DFT results

Compound	Symmetry	Case	Theory	Remark	Result
the aqueous cleavage of the Ge-Ge bond of Ge(OH)3-GeH3 (a cluster model of germanium) by NH2O⁻	-	3 further explicit waters, etchant at 1 mol/L, associative path	ωB97M-V/C-PCM//B3LYP-D4	this method missed its lab check	Gibbs energy of the reactant complex relative to the separated reactants (25 °C) -20.9 kJ/mol; Gibbs energy of the first transition state relative to the separated reactants (Ge-O forms, 25 °C) 5.3 kJ/mol; Gibbs energy of the first intermediate relative to the separated reactants (adduct, 25 °C) -15.8 kJ/mol; Gibbs energy of the second transition state relative to the separated reactants (Ge-Ge breaks, 25 °C) 47.3 kJ/mol; Gibbs energy of the second intermediate relative to the separated reactants (with the bond broken and a new group on the center, 25 °C) 34.3 kJ/mol; Gibbs energy of the third transition state relative to the separated reactants (H transfer, 25 °C) 53.5 kJ/mol
non-crystalline Al2O3 layer over a non-crystalline InGaZnO4 underlayer	-	O atom (bonded to 1 H at 0.97 Å, 1 Zn at 2.15 Å and 2 In at 2.30 to 2.40 Å; bonded to the added H; 6.9 Å into the amorphous InGaZnO4 from the other interface) at an O vacancy with added 2 H (charge +2; 6.8 Å into the amorphous InGaZnO4 from the interface) in a stack	HSE06 ΔSCF	atoms' shifts narrowly missed their lab check; one small model of the interface; includes a wider rearrangement of the stack; atoms move off their sites	core-level O 1s binding-energy shift (relative to the same atom without the defect) 2.35 eV
monoclinic HfO2	P21/c	S on O's site next to W on Hf's site, charge -1, spin 3/2, on the O site with 3 Hf at a mean 2.08 Å, about C1 symmetry, nucleus: O with 3 Hf at 2.04 to 2.11 Å, 3.0 Å from the atom with the most spin	DFT-HSE06	-	isotropic ¹⁷O hyperfine coupling a -6.94 MHz; axial ¹⁷O hyperfine coupling b (A∥ = a + 2b) -1.29 MHz; quadrupole coupling eQVzz/h of ¹⁷O 2.60 MHz; field-gradient asymmetry η 0.08; net spin on the atom (in its Voronoi cell) 0.040 electrons; net s spin on the atom (in its PAW sphere) 0.002 electrons
otherwise uncovered (2×1) Si(001) with SB steps in the rebonded configuration	-	reaction GeH3* → GeH2* + H* (decomposition of an adsorbed fragment; the group's H moves to a surface Si atom that is two bonds from its site, and its Ge atom bonds to a surface Si atom that is bonded to its site) at two neighbouring rebonded atoms at a step's foot (Si-GeH3 and Si-H), 4.73 nm² cell	RPBE//r²SCAN+rVV10	r2SCAN+rVV10 missed its lab check on barriers; a bare dimer is flat rather than buckled in some state; a spin crossing wasn't calculated; its electronic state is in doubt; the steps were kept buckled, though a level form with spins is lower in some methods	activation barrier 0.58 eV; reverse barrier 1.04 eV
zinc-blende GaP	F-43m	Os on Ga's site, net spin 1 μB at charge 0 and 2 μB at charge -1	r²SCAN + one-dimensional multiphonon theory with HSE06 coupling	the spin is unsure; from an extrapolated curve; other routes probably dominate; such values missed their lab check badly, and real capture can be far faster	direct multiphonon capture cross-section at 300 K (electron capture at charge 0) 8.7e-19 cm²
HCHO* → HCO* + H* on Ru(0001) with 1.9 nm⁻² of preadsorbed 1,3-cyclohexadiene	-	1.59 nm² cell, chd: 1,3-cyclohexadiene	harmonic transition-state theory on optB88-vdW//rev-vdW-DF2	the same calculation in rev-vdW-DF2 missed its lab check on clean surfaces' barriers; any barrier to entering the layer is left out	log10 of the reaction probability per collision from the gas (300 °C, if the layer doesn't block it) 0.0
Li/Hf co-substituted AlN in the layered hexagonal phase, kept flat, with cation-site fractions of 4.17% and 8.33%, respectively	-	stress-free, one quasi-random Al42Hf4Li2N48 cell	r²SCAN+rVV10	-	mean Bader charge of Al 2.52 e; mean Bader charge of Hf 2.34 e; mean Bader charge of Li 0.88 e; mean Bader charge of N -2.44 e
2H-WSe2	-	Mo at the W position adjacent to Cl at the Se position, 2H polytype, at the measured lattice, charge +1, Cs symmetry	RPBE	-	mean distance from Cl to 2 W neighbours (for the defect's Cl) 2.471 Å
ZrHfO4	Pc	La at the Zr position adjacent to Al at the Zr position, polar orthorhombic phase, Hf and Zr in alternate (001) planes, charge -1, spin 1/2, about C1 symmetry, nucleus: Zr with 7 O at 2.06 to 2.22 Å, 2.15 Å from the atom with the most spin	DD-PBE0 on HSE06 geometries	this charge is never the stable one; the isotropic part lacks core polarization	axial ⁹¹Zr hyperfine coupling b (A∥ = a + 2b) 0.19 MHz
Y-substituted GaN (P63mc, Ga-site dopant fraction 6.25%, dopant concentration 2.7×10²¹ cm⁻³)	-	periodic array of neutral dopants, at the undoped r2SCAN lattice, no spin-orbit coupling	TASK on r²SCAN geometries	not checked against measurements	theoretical band gap of the undoped host 2.987 eV; theoretical gap between the doped cell's filled and empty bands (at the sampled k-points) 3.144 eV
inward hopping of F atoms at the NiSi(010) surface with Ni/Si termination	-	axes b < a < c, the most weakly bound atom of an adsorbed layer of 5.2 F atoms/nm² (3 per cell), with the others left on the surface, from its most stable site up to 2.15 Å deep to that 2.15 to 4.3 Å deep	BEEF-vdW on rescaled rev-vdW-DF2 geometries	not checked against measurements; a host atom moved far off its site; metastable, as a structure with a displaced host atom lies lower; a whole plane shifted sideways, so it may depend on the slab's size	overall barrier (without zero-point energy) 1.27 eV
bixbyite In2O3	Ia-3	Te at the O position, net spin 0 μB at charge +6 and 1 μB at charge +5, in a metastable form at charge +6	DD-r²SCAN	it has rearranged away from the named sites; a lower state was found; one charge is never the lowest (negative U); an unsure charge correction; one vibration describes it poorly; the host also self-traps holes; such barriers missed their lab check, and real ones can be far lower	classical capture barrier from the configuration-coordinate curves (hole capture at charge +5) 0.00 eV
α-quartz SiO2	P3221	S on O's site next to interstitial Na, charge 0, spin 1/2, about C1 symmetry, nucleus: O with 2 Si at 1.59 to 1.69 Å, 1.69 Å from the atom with the most spin	DD-PBE0 on HSE06 geometries	-	isotropic ¹⁷O hyperfine coupling a -157 MHz; axial ¹⁷O hyperfine coupling b (A∥ = a + 2b) -11.8 MHz; quadrupole coupling eQVzz/h of ¹⁷O -5.12 MHz; net spin on the atom (in its Voronoi cell) 0.091 electrons
AlGa3P4	P-43m	Ni at the Ga position, an ordered alloy	DFT-r2SCAN	-	unpaired electrons (charge 0) 3; unpaired electrons (charge -1) 2; unpaired electrons (charge -2) 1; local moment on the Ni atom (charge 0, in its PAW sphere) 1.31 μB; local moment on the Ni atom (charge -1, in its PAW sphere) 1.16 μB; local moment on the Ni atom (charge -2, in its PAW sphere) 0.69 μB
amorphous In-Ga mixed oxide with a molar In-to-Ga ratio of 3:1	-	O atom (bonded to 5 In; to 4 In without the defect; 3.02 Å from the defect) at an O vacancy holding one H (charge -1; as H on metal; the missing O was bonded to 3 In and 1 Ga; nearest metals Ga at 1.7 Å, In at 1.9 Å, In at 2.4 Å, In at 2.5 Å and In at 3.6 Å)	LAK on r²SCAN geometries	such values missed their lab check; a learned potential made the glass; it may ionize in a larger cell; metals trap two of the electrons, and in HSE06 such forms are almost never as stable as charge +1	quadrupole coupling C_Q of ¹⁷O 2.14 MHz
HF-induced splitting of ScCl2(H2O)-OSc(OH)2(H2O) (Sc2O3 model cluster) at its Sc–O bond under aqueous conditions	-	3 further explicit waters, etchant at 1 mol/L, a path on which the metal first binds the new group	ωB97M-V/SMD//B3LYP-D4	this method missed its lab check; includes the metal's uptake of water; the metal may hold too few waters; forms with a further bridge, which can be much lower, were left out	Gibbs energy of the reactant complex relative to the separated reactants (25 °C) -102.0 kJ/mol; Gibbs energy of the first transition state relative to the separated reactants (Sc-F forms, 25 °C) -79.9 kJ/mol; Gibbs energy of the intermediate relative to the separated reactants (with the bond whole and a new group other than water on the metal, 25 °C) -156.9 kJ/mol; Gibbs energy of the second transition state relative to the separated reactants (Sc-O breaks, 25 °C) -99.7 kJ/mol; Gibbs energy of the product complex relative to the separated reactants (25 °C) -116.5 kJ/mol
Ge3≡Ge• dangling bond near the GeO2/Ge(001) interface	-	0.9 Å into the Ge from interface 1, total charge +1, reaction: Ge-H → bare Ge + H in a nearby bond	HSE06 + transition-state theory with a kT/h prefactor	one path at one site in one model; a carrier stays in the bands, so the reacting atoms have another charge; not checked against measurements	log10 of the zero-point-corrected forward rate per second (at 125 °C) -12.0; log10 of the zero-point-corrected forward rate per second (at 400 °C) -1.6; log10 of the zero-point-corrected reverse rate per second (at 125 °C) 4.5; log10 of the zero-point-corrected reverse rate per second (at 400 °C) 8.1
non-crystalline In–Ga–Zn oxide with [In]:[Ga]:[Zn] = 2:3:1	-	O atom (bonded to 1 In and 2 Ga; 2.90 Å from the defect) at an O vacancy (charge 0; the missing O was bonded to 2 Ga and 1 Zn; nearest metals Ga at 1.5 Å, Zn at 1.8 Å, In at 2.5 Å, Ga at 3.0 Å and Zn at 3.2 Å)	DFT-r2SCAN	such values missed their lab check; a learned potential made the glass	quadrupole coupling C_Q of ¹⁷O 5.79 MHz; field-gradient asymmetry η 0.37
polar orthorhombic (Pca21) ZrO2	-	clamped to the polar phase's (101) plane at +3% biaxial strain, in its own lowest orientation	DFT-r2SCAN	not checked against measurements	shortest edge of the pseudocubic cell 5.100 Å; middle edge of the pseudocubic cell 5.224 Å; longest edge of the pseudocubic cell 5.316 Å
Hf-substituted R3m InGaZnO4 (In-site fraction 4%, dopant density 4.9×10²⁰ cm⁻³)	-	crystal with Ga and Zn in separate layers, periodic array of neutral dopants, at the undoped r2SCAN lattice, site symmetry 3m, no spin-orbit coupling	DFT-r2SCAN	the same calculation in HSE06 missed its lab check; another form is close in energy, and other methods may prefer it	theoretical change in the band gap (undoped host with as many electrons in jellium) -0.001 eV; rise of the absorption edge (undoped host with as many electrons in jellium) 0.795 eV; optical effective mass (undoped host with as many electrons in jellium) 0.354 m_e; unscreened plasma energy (undoped host with as many electrons in jellium) 1.38 eV
bare Ta(110)	-	Cl atom (in ClSi; bonded to Si) of reacted SiHCl3 (split into ClSi (on Ta), H (on Ta) and 2 × Cl (on Ta)), coverage 0.81 per nm²	RPBE ΔSCF on r²SCAN+rVV10 geometries	not checked against measurements; other products may be lower	core-level Cl 2p3/2 binding-energy shift (relative to Cl bonded to Si in gaseous SiHCl3, after adding the adsorbate-free surface's work function) -3.03 eV
interstitial B in the subsurface of Al/Rh-terminated RhAl(110)	-	1.3 B atoms/nm², most stable site 2.15 to 4.3 Å deep	rev-vdW-DF2	-	height of B above the clean surface's top atoms -3.16 Å; distance from B to the nearest Al 2.02 Å; distance from B to the nearest Rh 2.06 Å; Bader charge of B -0.73 e
non-crystalline In–Ga–Zn oxide with [In]:[Ga]:[Zn] = 1:1:4	-	metal atom (of those within 4 Å) whose 1s level changes most at interstitial H (charge +1)	DFT-r2SCAN	such values missed their lab check; a learned potential made the glass; some sites include a lasting rearrangement of the glass	size of the quadrupole coupling C_Q of ⁷¹Ga (highest of 4 sites where that is Ga) 22.7 MHz; scatter (1σ) of the size of the quadrupole coupling C_Q of ⁷¹Ga (over 4 sites where that is Ga) 6.3 MHz
amorphous Ga-Zn mixed oxide with a molar Ga-to-Zn ratio of 1:5	-	Zn atom (bonded to 4 O; 3.33 Å from the defect) at an O vacancy holding one H (charge -1; as H on metal; the missing O was bonded to 1 Ga and 2 Zn; nearest metals Ga at 1.5 Å, Zn at 1.5 Å, Zn at 1.9 Å, Zn at 3.1 Å and Zn at 3.2 Å)	DFT-r2SCAN	such values missed their lab check; a learned potential made the glass; it may ionize in a larger cell; metals trap two of the electrons, and in HSE06 such forms are almost never as stable as charge +1	quadrupole coupling C_Q of ⁶⁷Zn -25.2 MHz; field-gradient asymmetry η 0.80